Calculated properties

orthorhombic Ba$_{3}$Pb$_{2}$(BO$_{3}$)$_{3}$Cl in #20
functional: r2SCAN
single-crystal elastic constant C44: 28.4 GPa
single-crystal elastic constant C55: 31.6 GPa
single-crystal elastic constant C66: 23.5 GPa